DFT results

Formula, Space group, Method, Remark, Single-crystal elastic constant C33 [GPa], Single-crystal elastic constant C44 [GPa], Single-crystal elastic constant C66 [GPa], experimental value
wurtzite CuH, -, SCAN, -, 168, 38.1, 37.5, -
fluorite CdF2, Fm-3m, vdW-DF-cx, -, 178, 20.1, 20.1, "C44 22 GPa (fluorite, single crystal, 295 K)"
cubic perovskite BaZrO3, -, HSEsol, -, 346, 94.5, 94.5, -
chalcopyrite ZnSnAs2, I-42d, r²SCAN+D4, -, 97.4, 47.5, 47.5, -
euclase (BeAlSiO4(OH)), -, BLYP, -, 291, 99.5, 74.1, -
YCu2, Imma, revPBE+D3, -, 138, 19.2, 20.1, -
spherocobaltite (CoCO3), -, AM05, -, 152, 54.3, 75.7, -
BeTe, F-43m, optB86b-vdW, -, 97.0, 49.8, 49.8, -
Be2C, Fm-3m, LAK, -, 614, 222, 222, -
monoclinic LaPO4, -, optB88-vdW, -, 185, 46.5, 45.2, -
HgIn2Te4, I-42m, DFT-LDA, -, 44.4, 20.6, 27.0, "C33 44.7 GPa (defect stannite, single crystal, ultrasonic pulse superposition), C44 21.4 GPa (defect stannite, single crystal, ultrasonic pulse superposition), C66 24.1 GPa (defect stannite, single crystal, 77 K, ultrasonic)"
CaB6, Pm-3m, r²SCANh, -, 461, 46.8, 46.8, -
pyrite FeS2, -, revPBE, -, 377, 108, 108, "C44 109 GPa (single crystal, ultrasonic)"
KPb2Cl5, P21/c, r²SCAN+D3, it relaxed far from the starting structure, 41.5, 13.5, 17.1, -
altaite (PbTe), -, OFR2, -, 124, 15.2, 15.2, "C44 13 GPa (302 K, ultrasonic pulse-echo)"
AlB2-type TaB2, P6/mmm, r²SCAN+D3, -, 471, 232, 247, -
BaB6, Pm-3m, r2SCAN meta-GGA, -, 397, 115, 115, -
EuF2, Fm-3m, r²SCANh, -, 125, 32.2, 32.2, C44 29.91 GPa (single crystal)
rock-salt AgCl, Fm-3m, BEEF-vdW, -, 46.5, 6.3, 6.3, "C44 6.25 GPa (NaCl structure, single crystal, 298 K)"
CsSCN, Pnma, DFT (PBEsol), -, 27.3, 1.2, 2.7, -
η-TiNi3, P63/mmc, r²SCAN+D3, -, 420, 97.1, 117, -
Hf2SnC MAX phase, P63/mmc, vdW-DF2, -, 221, 73.9, 71.4, -
half-Heusler GdPdBi, -, r²SCANh, -, 142, 43.2, 43.2, -
rock-salt LiBr, Fm-3m, rVV10, -, 48.9, 20.0, 20.0, "C44 19.1 GPa (rock salt, single crystal)"
cubic BaF2, Fm-3m, HSE06 hybrid DFT, -, 92.4, 25.3, 25.3, "C44 24.9 GPa (fluorite, single crystal)"
V2GeC, P6_3/mmc, rVV10, -, 268, 134, 81.6, -
eitelite Na2Mg(CO3)2, -, r²SCANh, -, 109, 25.8, 69.7, -
forsterite (Mg2SiO4), Pnma, HSEsol, -, 340, 84.6, 70.8, -
pyrite-type PtSb2, -, r²SCAN+D3, -, 256, 59.8, 59.8, "C44 59 GPa (pyrite, single crystal, 298 K, ultrasonic pulse-echo)"
colquiriite LiCaAlF6, -, MS2, -, 110, 51.7, 38.8, -
cubic GaP, -, rVV10, -, 122, 63.2, 63.2, C44 70 GPa
alunite (KAl3(SO4)2(OH)6), -, optB86b-vdW, -, 76.1, 47.8, 69.9, -